First-principles data

AgGe2PdSr (I-4m2), Zn-on-Pd substitution, sublattice concentration 1/5 | r2SCAN | electronic density of states near the Fermi level (within about 0.4 eV) 0.386 states/eV per atom
D022 tantalum trialuminide | LDA | electronic density of states near the Fermi level (within about 0.4 eV) 0.193 states/eV per atom
Hf2MoPd (P4/mmm), W substituting for Mo, 1 in 8 | r2SCAN | electronic density of states near the Fermi level (within about 0.4 eV) 0.644 states/eV per atom
Co8RhTi3 (P2/m) | r2SCAN+rVV10 (remark: doubtful) | electronic density of states near the Fermi level (within about 0.4 eV) 0.704 states/eV per atom | degree of spin polarisation around E_F -86.28 % | maximum site-projected spin moment 1.559 Bohr magnetons
Al5In3N6P2 (P3m1) | rev-vdW-DF2 | electronic density of states near the Fermi level (within about 0.4 eV) 0.064 states/eV per atom
IrPdCuGa (F-43m), neutral Ga vacancy, 32-atom cell | PBEsol | electronic density of states near the Fermi level (within about 0.4 eV) 0.656 states/eV per atom
Hf2Ti3CN4 (I4mm), O substituting for N (site 2 of 4), 1 in 20 | r2SCAN | electronic density of states near the Fermi level (within about 0.4 eV) 0.364 states/eV per atom
SnTe2Y3 (Immm) | mBEEF | electronic density of states near the Fermi level (within about 0.4 eV) 0.328 states/eV per atom
Ta5W (Cmmm) | r2SCAN | electronic density of states near the Fermi level (within about 0.4 eV) 1.061 states/eV per atom
Bi2Rh3Se2 (C2/m) | HISS | electronic density of states near the Fermi level (within about 0.4 eV) 0.295 states/eV per atom
Mn3Sn (P6_3/mmc), Lu-on-Sn substitution, sublattice concentration 1/6 | mTASK | electronic density of states near the Fermi level (within about 0.4 eV) 0.583 states/eV per atom | degree of spin polarisation around E_F -41.27 % | total spin magnetic moment of the cell 62.94 Bohr magnetons | maximum site-projected spin moment 3.557 Bohr magnetons
Nb2Si (I4/mcm) | TPSS | electronic density of states near the Fermi level (within about 0.4 eV) 0.701 states/eV per atom
CuRh3Y2 (R-3m), Au-on-Cu substitution, sublattice concentration 1/4 | HISS | electronic density of states near the Fermi level (within about 0.4 eV) 0.549 states/eV per atom
hafnium diantimonide (HfSb2) (P4/nmm), neutral Hf vacancy, 24-atom host supercell | HISS | electronic density of states near the Fermi level (within about 0.4 eV) 0.363 states/eV per atom
FeCo2Ni (P3m1) | HSE12 | electronic density of states near the Fermi level (within about 0.4 eV) 0.295 states/eV per atom | degree of spin polarisation around E_F -28.95 % | maximum site-projected spin moment 3.393 Bohr magnetons
Cu2Yb (P6_3/mmc), Pd-on-Cu substitution (site 1 of 2), sublattice concentration 1/24 | LDA (remark: doubtful) | electronic density of states near the Fermi level (within about 0.4 eV) 0.475 states/eV per atom
Cu4Y (I4/mmm), Lu-on-Y substitution, Lu doping level: 25% | LDA | electronic density of states near the Fermi level (within about 0.4 eV) 0.443 states/eV per atom
N2PU2 (P-3m1), As-on-P substitution, sublattice concentration 1/6 | HSE06 (remark: doubtful: the cells may be in different spin or electronic states, so their differences needn't come from the stated change) | electronic density of states near the Fermi level (within about 0.4 eV) 0.180 states/eV per atom
Al2Au2Sr (P4/nmm) | OFR2 | electronic density of states near the Fermi level (within about 0.4 eV) 0.470 states/eV per atom
V2W (I4/mmm) | HSEsol | electronic density of states near the Fermi level (within about 0.4 eV) 0.954 states/eV per atom
HfTaGaC (P-3m1) | r2SCAN | electronic density of states near the Fermi level (within about 0.4 eV) 0.302 states/eV per atom
antiperovskite InNSc3 (Pm-3m), Sn-on-In substitution, sublattice concentration 1/7 | r2SCAN | electronic density of states near the Fermi level (within about 0.4 eV) 0.477 states/eV per atom
DyIn5PdY2 (Amm2) | PBEsol | electronic density of states near the Fermi level (within about 0.4 eV) 0.872 states/eV per atom | degree of spin polarisation around E_F -60.01 % | maximum site-projected spin moment 4.582 Bohr magnetons | excess enthalpy over a mechanical mixture of P-62m Y3PdIn5 and P-62m Dy3PdIn5 -0.302 meV atom⁻¹
Mg2ZrPt3 (P-3m1), neutral Mg vacancy (site 1 of 3), 36-atom cell | r2SCAN | electronic density of states near the Fermi level (within about 0.4 eV) 0.476 states/eV per atom
C15 NbCo2 (Fd-3m), Bi substituting for Co, 1 in 16 | PBEsol | electronic density of states near the Fermi level (within about 0.4 eV) 1.435 states/eV per atom
PtSe6Sn3Te6Zr2 (Cm) | r2SCAN+D3(BJ) | electronic density of states near the Fermi level (within about 0.4 eV) 0.170 states/eV per atom | excess enthalpy over a mechanical mixture of P3m1 ZrPt2Se3Te3 and P3m1 ZrSn2Se3Te3 -17.27 meV atom⁻¹
S4SbSc6 (P2_1/m), Bi-on-Sb substitution, sublattice concentration 1/4 | LDA | electronic density of states near the Fermi level (within about 0.4 eV) 0.631 states/eV per atom
NbFeCoGa (F-43m) | WC | electronic density of states near the Fermi level (within about 0.4 eV) 0.642 states/eV per atom | degree of spin polarisation around E_F 53.81 % | maximum site-projected spin moment 0.579 Bohr magnetons | MAE (positive for easy axis) 0.000 meV atom⁻¹ | magnetocrystalline anisotropy constant K (K > 0 for an easy axis) 0.000 MJ/m³ | local orbital moment on the most magnetic species 0.016 Bohr magnetons
Hf2S2SeTe (P1) | HSE06+D3(BJ) | electronic density of states near the Fermi level (within about 0.4 eV) 0.100 states/eV per atom
CHf2NZr2 (Cmmm) | SG4 | electronic density of states near the Fermi level (within about 0.4 eV) 0.539 states/eV per atom
Ti6WIr5 (Cmmm) | PBEsol | electronic density of states near the Fermi level (within about 0.4 eV) 0.857 states/eV per atom | G_H 79.92 GPa | modulus of elasticity (Hill average) 216.0 GPa | Poisson's ratio (Voigt–Reuss–Hill average) 0.351 | longitudinal sound speed in the polycrystalline material 5.079 km s⁻¹ | polycrystalline shear wave velocity 2.433 km s⁻¹
TcSi (P213), Pb substituting for Si, 1 in 16 | PBEsol | electronic density of states near the Fermi level (within about 0.4 eV) 0.698 states/eV per atom